Ba2 Cl1 N1 (#160) by r²SCAN+rVV10 -> density of states effective mass for electrons 1.6 m₀, electron effective density of states (Nc) at 300 K 4.9e+19 cm⁻³, spacing of the two lowest CBs 1.94 eV, effective hole mass 7.0 m₀, valence band DOS mass 20 m₀, effective density of states in the valence band at 300 K 2.2e+21 cm⁻³
calcium palladium gold boride (Ca<sub>3</sub>Pd<sub>9</sub>AuB<sub>2</sub>) (#164) by r2SCAN -> average net Bader charge per Ca atom 1.42 e, average net Bader charge per Pd atom -0.44 e, average net Bader charge per Au atom -0.72 e, average net Bader charge per B atom 0.21 e
francium osmium oxide (Fr<sub>5</sub>OsO<sub>6</sub>) (#12) by r2SCAN -> effective density of states in the valence band at 300 K 3.5e+20 cm⁻³, splitting between the top valence band and the next same-spin band 1.68 eV, absolute energy difference between the majority- and minority-spin VBMs 1.49 eV
Br1 Cl2 Cu2 Rb1 (#11) by HSE06 -> calculated energy gap 3.27 eV